| Compound | Symmetry | System | Theory | Remark | Result |
|---|---|---|---|---|---|
| hafnium mononitride (HfN) | Fm-3m | substitutional antimony impurity at the nitrogen site (SbN), rich limits set by the pure elements or spontaneous vacancies, ignoring other compounds | r²SCAN | not checked against measurements | solution energy (Hf-rich, Sb from bulk Sb) 7.06 eV; solution energy (N-rich, Sb from bulk Sb) 7.95 eV |
| Pt atom inserted into amorphous Ni55W45 | - | relaxed from the largest voids, mean over sites | RPBE on r2SCAN geometries | not checked against measurements; a learned potential made the glass | solution energy (against bulk Pt) -0.57 eV |
| molybdenum monocarbide (MoC) | P-6m2 | substitutional zirconium impurity at the molybdenum site (ZrMo) | RPBE on r2SCAN geometries | not checked against measurements | solution energy (against bulk Zr and bulk Mo) 0.80 eV |
| gold (Au) | Fm-3m | one fluorine atom captured by a single vacancy, F next to 12 Au, including the vacancy's formation, F taken from F2 gas | r2SCAN+rVV10 on rescaled r2SCAN geometries | not checked against measurements | solution energy (without zero-point energy) -1.13 eV |